Computed values

* Al2WMo [C2/m], +2% biaxial strain in the (001) plane, other dimensions held: r²SCAN average DOS within approximately ±0.2 eV of the Fermi level 0.486 states/eV per atom, average electron speed at the Fermi level 6.579 10⁵ m/s, energy difference ΔE with respect to the unstrained lattice 17.58 meV atom⁻¹, mean in-plane stress σ∥ (positive = tensile) 8.945 GPa
* ordered Sc0.5In0.25Al0.25N [P2/m]: LDA (remark: without LO-TO splitting) highest optical phonon frequency at Γ 694 cm⁻¹